* the gas-phase ligand exchange SiH2ClCH3 + SiH4 → SiH3Cl + SiH3CH3: transition-state theory with Eckart tunneling on r2SCAN-D4//ωB97X-D3(BJ) (remark: not checked against measurements) log10 of the bimolecular rate constant in cm³/(molecule·s) at 100 °C (high-pressure limit) -50.5, log10 of the bimolecular rate constant in cm³/(molecule·s) at 200 °C (high-pressure limit) -42.7, log10 of the bimolecular rate constant in cm³/(molecule·s) at 300 °C (high-pressure limit) -37.6, log10 of the bimolecular rate constant in cm³/(molecule·s) at 400 °C (high-pressure limit) -34.0
* InCl₃ + GeH₄ → InHCl₂ + GeH₃Cl (gas-phase ligand exchange): transition-state theory with Eckart tunneling on ωB97M-V//ωB97X-D3(BJ) (remark: not checked against measurements) log10 of the bimolecular rate constant in cm³/(molecule·s) at 100 °C (high-pressure limit) -24.7, log10 of the bimolecular rate constant in cm³/(molecule·s) at 200 °C (high-pressure limit) -22.1, log10 of the bimolecular rate constant in cm³/(molecule·s) at 300 °C (high-pressure limit) -20.4, log10 of the bimolecular rate constant in cm³/(molecule·s) at 400 °C (high-pressure limit) -19.2
* gas-phase proton-transfer reaction RuOF₄ + CH₃OH → RuO(CH₃O)F₃ + HF: transition-state theory with Eckart tunneling on PW6B95-D3(BJ)//ωB97X-D3(BJ) (remark: the same calculation in ωB97M-V missed its lab check on rates; overstated, as the saddle lies below the reactants) log10 of the bimolecular rate constant in cm³/(molecule·s) at 100 °C (high-pressure limit) -14.0, log10 of the bimolecular rate constant in cm³/(molecule·s) at 200 °C (high-pressure limit) -14.0, log10 of the bimolecular rate constant in cm³/(molecule·s) at 300 °C (high-pressure limit) -14.0, log10 of the bimolecular rate constant in cm³/(molecule·s) at 400 °C (high-pressure limit) -13.9
* gas-phase reaction Ir(acac)(COD) + SiH₂Cl₂ → IrH(SiHCl₂)(acac)(COD), acac: acetylacetonate, cod: 1,5-cyclooctadiene: transition-state theory with Eckart tunneling on PBE0-D3(BJ)//ωB97X-D3(BJ) (remark: the same calculation in ωB97M-V missed its lab check on rates; overstated, as the saddle lies below the reactants; may be far slower at low pressure) log10 of the bimolecular rate constant in cm³/(molecule·s) at 100 °C (high-pressure limit) -15.9, log10 of the bimolecular rate constant in cm³/(molecule·s) at 200 °C (high-pressure limit) -15.9, log10 of the bimolecular rate constant in cm³/(molecule·s) at 300 °C (high-pressure limit) -15.9, log10 of the bimolecular rate constant in cm³/(molecule·s) at 400 °C (high-pressure limit) -15.8
* gas-phase proton-transfer reaction BCl₃ + CH₃SH → BCl₂SCH₃ + HCl: transition-state theory with Eckart tunneling on r2SCAN-D4//ωB97X-D3(BJ) (remark: the same calculation in ωB97M-V missed its lab check on rates) log10 of the bimolecular rate constant in cm³/(molecule·s) at 100 °C (high-pressure limit) -20.4, log10 of the bimolecular rate constant in cm³/(molecule·s) at 200 °C (high-pressure limit) -19.0, log10 of the bimolecular rate constant in cm³/(molecule·s) at 300 °C (high-pressure limit) -18.1, log10 of the bimolecular rate constant in cm³/(molecule·s) at 400 °C (high-pressure limit) -17.4
* insertion channel of the gas-phase SiHCl + SiH(CH₃)₃ reaction leading to CH₃SiH(CH₃)SiHClCH₃: transition-state theory with Eckart tunneling on PBE0-D3(BJ)//ωB97X-D3(BJ) (remark: the same calculation in ωB97M-V missed its lab check on rates; may be far slower at low pressure) log10 of the bimolecular rate constant in cm³/(molecule·s) at 100 °C (high-pressure limit) -21.8, log10 of the bimolecular rate constant in cm³/(molecule·s) at 200 °C (high-pressure limit) -20.3, log10 of the bimolecular rate constant in cm³/(molecule·s) at 300 °C (high-pressure limit) -19.3, log10 of the bimolecular rate constant in cm³/(molecule·s) at 400 °C (high-pressure limit) -18.6
* gas-phase reaction of TaCl₅ with CH₃C(O)OH to form Ta(CH₃C(O)O)Cl₄ by proton transfer and HCl elimination: transition-state theory with Eckart tunneling on PBE0-D3(BJ)//ωB97X-D3(BJ) (remark: the same calculation in ωB97M-V missed its lab check on rates; part of the path wasn't followed, so the barrier may be higher; overstated, as the saddle lies below the reactants) log10 of the bimolecular rate constant in cm³/(molecule·s) at 100 °C (high-pressure limit) -14.3, log10 of the bimolecular rate constant in cm³/(molecule·s) at 200 °C (high-pressure limit) -14.2, log10 of the bimolecular rate constant in cm³/(molecule·s) at 300 °C (high-pressure limit) -14.1, log10 of the bimolecular rate constant in cm³/(molecule·s) at 400 °C (high-pressure limit) -14.0
* the gas-phase protolysis IrF6 + H2O2 → Ir(OOH)F5 + HF: transition-state theory with Eckart tunneling on PBE0-D3(BJ)//ωB97X-D3(BJ) (remark: the same calculation in ωB97M-V missed its lab check on rates; needs a change of spin, so may be far slower; overstated, as the saddle lies below the reactants; strong spin-orbit coupling is left out) log10 k at 100 °C (quartet path, high-pressure limit, k in cm³ molecule⁻¹ s⁻¹) -15.1, log10 k at 200 °C (quartet path, high-pressure limit, k in cm³ molecule⁻¹ s⁻¹) -14.4, log10 k at 300 °C (quartet path, high-pressure limit, k in cm³ molecule⁻¹ s⁻¹) -14.0, log10 k at 400 °C (quartet path, high-pressure limit, k in cm³ molecule⁻¹ s⁻¹) -13.7
* gas-phase proton-transfer reaction RuOF₄ + HCOOH → RuO(HCOO)F₃ + HF: transition-state theory with Eckart tunneling on r2SCAN-D4//ωB97X-D3(BJ) (ωB97X-V for some structures) (remark: the same calculation in ωB97M-V missed its lab check on rates; overstated, as the saddle lies below the reactants) log10 of the bimolecular rate constant in cm³/(molecule·s) at 100 °C (high-pressure limit) -11.1, log10 of the bimolecular rate constant in cm³/(molecule·s) at 200 °C (high-pressure limit) -11.7, log10 of the bimolecular rate constant in cm³/(molecule·s) at 300 °C (high-pressure limit) -12.1, log10 of the bimolecular rate constant in cm³/(molecule·s) at 400 °C (high-pressure limit) -12.4
* gas-phase protolysis CoCp2 + HCOOH → Co(HCOO)Cp + CpH: transition-state theory with Eckart tunneling on PBE0-D3(BJ)//ωB97X-D3(BJ) (remark: the same calculation in ωB97M-V missed its lab check on rates; part of the path wasn't followed, so the barrier may be higher; needs a change of spin, so may be far slower; another path, which needs no crossing of spins, may set the rate) log10 k at 400 °C (quartet path, high-pressure limit, k in cm³ molecule⁻¹ s⁻¹) -16.1
* gas-phase H₂S activation by RhCl(CO)₂ through oxidative addition to yield RhH(SH)Cl(CO)₂: transition-state theory with Eckart tunneling on r2SCAN-D4//ωB97X-D3(BJ) (remark: the same calculation in ωB97M-V missed its lab check on rates; overstated, as the saddle lies below the reactants; may be far slower at low pressure) log10 of the bimolecular rate constant in cm³/(molecule·s) at 100 °C (high-pressure limit) -9.4, log10 of the bimolecular rate constant in cm³/(molecule·s) at 200 °C (high-pressure limit) -9.4, log10 of the bimolecular rate constant in cm³/(molecule·s) at 300 °C (high-pressure limit) -9.7, log10 of the bimolecular rate constant in cm³/(molecule·s) at 400 °C (high-pressure limit) -10.2
* abstraction reaction NH₂ + Cu(acac)2 → NH₃ + Cu(CH₃C(O)CHC(CH₂)O)(acac) (gas phase), acac: acetylacetonate: transition-state theory with Eckart tunneling on ωB97M-V//ωB97X-D3(BJ) (remark: not checked against measurements) log10 of the bimolecular rate constant in cm³/(molecule·s) at 100 °C (high-pressure limit) -16.4, log10 of the bimolecular rate constant in cm³/(molecule·s) at 200 °C (high-pressure limit) -15.8, log10 of the bimolecular rate constant in cm³/(molecule·s) at 300 °C (high-pressure limit) -15.4, log10 of the bimolecular rate constant in cm³/(molecule·s) at 400 °C (high-pressure limit) -15.0